{"formula": "KP7", "sg": "Pbcm", "xc": "r2SCAN+rVV10", "number of 3p electrons per potassium atom in filled states": 6.0, "VBM-referenced center of mass of the occupied K 3p partial DOS [eV]": -14.38, "number of 3p electrons per phosphorus atom in filled states": 3.4, "VBM-referenced center of mass of the occupied P 3p partial DOS [eV]": -4.01}
{"formula": "Nb4Co2In5", "sg": "No. 10", "xc": "r2SCAN meta-GGA", "number of 4d electrons per niobium atom in filled states": 4.4, "Nb 4d-band center vs. E_F (occupied states) [eV]": -2.38, "number of 3d electrons per cobalt atom in filled states": 7.7, "Co 3d-band center vs. E_F (occupied states) [eV]": -2.57, "number of 5s electrons per indium atom in filled states": 1.0, "In 5s-band center vs. E_F (occupied states) [eV]": -6.26}
{"formula": "YNi2Al2", "sg": "P4/nmm", "xc": "r2SCAN meta-GGA", "number of 4d electrons per yttrium atom in filled states": 2.1, "Y 4d-band center vs. E_F (occupied states) [eV]": -2.40, "number of 3d electrons per nickel atom in filled states": 8.9, "Ni 3d-band center vs. E_F (occupied states) [eV]": -2.02, "number of 3p electrons per aluminum atom in filled states": 2.4, "Al 3p-band center vs. E_F (occupied states) [eV]": -2.87}
{"formula": "Sm3TaO7", "sg": "No. 63", "xc": "r2SCAN meta-GGA", "number of 5d electrons per samarium atom in filled states": 1.2, "VBM-referenced center of mass of the occupied Sm 5d partial DOS [eV]": -2.49, "number of 5d electrons per tantalum atom in filled states": 2.3, "VBM-referenced center of mass of the occupied Ta 5d partial DOS [eV]": -3.90, "number of 2p electrons per oxygen atom in filled states": 4.9, "VBM-referenced center of mass of the occupied O 2p partial DOS [eV]": -2.08}
{"formula": "Ta6FeRu", "sg": "No. 139", "xc": "r2SCAN meta-GGA", "number of 5d electrons per tantalum atom in filled states": 4.0, "Ta 5d-band center vs. E_F (occupied states) [eV]": -2.32, "number of 3d electrons per iron atom in filled states": 6.8, "Fe 3d-band center vs. E_F (occupied states) [eV]": -2.16, "number of 4d electrons per ruthenium atom in filled states": 7.3, "Ru 4d-band center vs. E_F (occupied states) [eV]": -3.28}
{"formula": "Ni12GeSb3", "sg": "No. 123", "xc": "r2SCAN meta-GGA", "number of 5s electrons per antimony atom in filled states": 1.6, "Sb 5s-band center vs. E_F (occupied states) [eV]": -11.17, "number of 5p electrons per antimony atom in filled states": 3.5, "Sb 5p-band center vs. E_F (occupied states) [eV]": -5.58}
{"formula": "TaSb", "sg": "No. 129", "xc": "r2SCAN+rVV10", "number of 5d electrons per tantalum atom in filled states": 4.2, "Ta 5d-band center vs. E_F (occupied states) [eV]": -2.73, "number of 5s electrons per antimony atom in filled states": 1.6, "Sb 5s-band center vs. E_F (occupied states) [eV]": -9.91, "number of 5p electrons per antimony atom in filled states": 3.3, "Sb 5p-band center vs. E_F (occupied states) [eV]": -4.01}
{"formula": "Fe3RuIr12", "sg": "No. 123", "xc": "r2SCAN meta-GGA", "number of 3d electrons per iron atom in filled states": 6.5, "Fe 3d-band center vs. E_F (occupied states) [eV]": -3.57, "number of 4d electrons per ruthenium atom in filled states": 7.2, "Ru 4d-band center vs. E_F (occupied states) [eV]": -3.55, "number of 5d electrons per iridium atom in filled states": 7.9, "Ir 5d-band center vs. E_F (occupied states) [eV]": -3.60}
{"formula": "LaErTe3", "sg": "Cmcm", "xc": "r2SCAN+rVV10", "number of 5p electrons per tellurium atom in filled states": 4.5, "VBM-referenced center of mass of the occupied Te 5p partial DOS [eV]": -2.43}
{"formula": "La2PdAl2", "sg": "C2/m", "xc": "r2SCAN meta-GGA", "number of 5d electrons per lanthanum atom in filled states": 2.3, "La 5d-band center vs. E_F (occupied states) [eV]": -1.68, "number of 4f electrons per lanthanum atom in filled states": 0.1, "La 4f-band center vs. E_F (occupied states) [eV]": -1.26, "number of 4d electrons per palladium atom in filled states": 9.3, "Pd 4d-band center vs. E_F (occupied states) [eV]": -3.41}
{"formula": "NaTlCa2Cl8", "sg": "No. 10", "xc": "r2SCAN+rVV10", "number of 6s electrons per thallium atom in filled states": 1.0, "VBM-referenced center of mass of the occupied Tl 6s partial DOS [eV]": -5.80, "number of 6p electrons per thallium atom in filled states": 1.3, "number of 3p electrons per chlorine atom in filled states": 5.6, "VBM-referenced center of mass of the occupied Cl 3p partial DOS [eV]": -1.17}
{"formula": "Cu3AmTe3", "sg": "No. 148", "xc": "r2SCAN meta-GGA", "number of 3d electrons per copper atom in filled states": 9.8, "Cu 3d-band center vs. E_F (occupied states) [eV]": -2.43, "number of 6d electrons per americium atom in filled states": 2.1, "number of 5f electrons per americium atom in filled states": 6.7, "Am 5f-band center vs. E_F (occupied states) [eV]": -0.58, "number of 5s electrons per tellurium atom in filled states": 1.7}
{"formula": "Hg3GeTe2F6", "sg": "No. 164", "xc": "r2SCAN+rVV10", "number of 5d electrons per mercury atom in filled states": 9.9, "VBM-referenced center of mass of the occupied Hg 5d partial DOS [eV]": -5.47, "number of 4s electrons per germanium atom in filled states": 0.5, "VBM-referenced center of mass of the occupied Ge 4s partial DOS [eV]": -7.41, "number of 4p electrons per germanium atom in filled states": 0.7, "VBM-referenced center of mass of the occupied Ge 4p partial DOS [eV]": -4.36}
{"formula": "Y3AgIn5", "sg": "P-62m", "xc": "r2SCAN meta-GGA", "number of 5p electrons per indium atom in filled states": 2.3, "In 5p-band center vs. E_F (occupied states) [eV]": -2.86}
{"formula": "Ni14GaSi", "sg": "No. 123", "xc": "r2SCAN meta-GGA", "number of 3d electrons per nickel atom in filled states": 8.8, "Ni 3d-band center vs. E_F (occupied states) [eV]": -2.30, "number of 4s electrons per gallium atom in filled states": 1.3, "Ga 4s-band center vs. E_F (occupied states) [eV]": -7.89, "number of 4p electrons per gallium atom in filled states": 2.6, "Ga 4p-band center vs. E_F (occupied states) [eV]": -4.58}
{"formula": "Ba2CuAu6Ga", "sg": "R-3m", "xc": "r2SCAN meta-GGA", "number of 4s electrons per gallium atom in filled states": 1.3, "Ga 4s-band center vs. E_F (occupied states) [eV]": -7.49, "number of 4p electrons per gallium atom in filled states": 2.9, "Ga 4p-band center vs. E_F (occupied states) [eV]": -3.47}